DFT results

rhombohedral lanthanum aluminate (space group #167) by hybrid DFT (HSE06) => net spin moment 0.00 μB/atom
RuS16W7 (space group #38) by HSE06+D3 => net spin moment 0.00 μB/atom